PET-OMAD-S+D3(BJ) (machine-learned potential) gives C_N (next to 2 Al, 1 Ga and 3 Sc) in Sc₂Ga₃AlN₆ (space group #12) (1 out of 18) an energy of substitution of 3.82 eV.

PET-OMat-S (machine-learned potential) gives P_S in Ag₂MnGeS₄ (space group #82) (1 out of 16) an energy of substitution of 1.07 eV.

r2SCAN+rVV10 gives Co_Ni (site 1 of 2) in Hf₂TiPd₂Ni₂Sb₄ (space group #1) (1 out of 6) an energy of substitution of 0.43 eV.

DFT-r2SCAN gives Se_Cl in KClF₆ (space group #148) (1 out of 4) an energy of substitution of -6.44 eV.